amorphous InGaZnO4 of low density (5.53 g/cm³), O atom (bonded to 2 In and 1 Zn; 4.00 Å from the defect) at an O vacancy holding two H (charge +2; as one H on metal and a hydroxyl; the missing O was bonded to 4 In; nearest metals In at 2.3 Å, In at 2.3 Å, In at 2.3 Å, In at 2.6 Å and Ga at 3.6 Å) by r²SCAN (remark: not checked against measurements; a learned potential made the glass; without the cell's charged background, about 0.2 eV higher per unit of positive charge; with the core hole its sign may differ) => O 1s BE shift (initial state only) vs. mean O BE of the defect-free film 0.01 eV, initial-state O 1s core-level shift (CLS) from the same atom's binding energy in the pristine structure 0.20 eV